Simulation summary

We ran WC on TiCl2 (space group #225) and found that its maximum atom-resolved spin moment is 1.866 μB.
We ran DFT-PBEsol on LuTi3H8 (space group #221) and found that its D(E) averaged from about 0.4 eV below to about 0.4 eV above EF is 0.413 states/eV per atom, its Hill shear modulus is 39.88 GPa, its VRH-averaged elastic modulus E is 108.8 GPa, its ω_max(Γ) of the simulation cell is 1312 cm⁻¹, its excess enthalpy over a mechanical mixture of Fm-3m LuH2 and Fm-3m TiH2 is 35.72 meV atom⁻¹ and its isotropic Poisson ratio (VRH) is 0.364.
We ran DFT-PBEsol on AlB2-type NbB2 (space group #191) (+0.5% uniaxial strain along [0001]) and found that its average volume per atom is 9 Å³ per atom.
We ran DFT-PBEsol on V2TaNbC4 (space group #123) and found that its D(E) averaged from about 0.2 eV below to about 0.2 eV above EF is 0.497 states/eV per atom, its Hill shear modulus is 216.9 GPa, its VRH-averaged elastic modulus E is 531.3 GPa, its stiffness matrix element C11 is 609.0 GPa, its stiffness matrix element C12 is 226.1 GPa and its stiffness matrix element C13 is 129.1 GPa.
When AuAl2 (space group #225) (on the lattice of AuIn2) is calculated with revPBE, the D(E) averaged from about 0.2 eV below to about 0.2 eV above EF is 0.430 states/eV per atom and the mean magnitude of the group velocity on the Fermi surface is 9.568 10⁵ m/s.
When AlAg3 (space group Pm-3m) is calculated with DFT-PBEsol, the incompressibility is 119 GPa.
We ran PET-OMAD-S (machine-learned potential) on epsilon-TiH2 (space group I4/mmm) (+3.38% shear strain between [001] and [110]) and found that its lowest ω_opt(Γ) (< 0 if imaginary) is 1133 cm⁻¹.
When CaMgO2 (space group #123) is calculated with DFT-PBEsol, the average volume per atom is 12 Å³ per atom.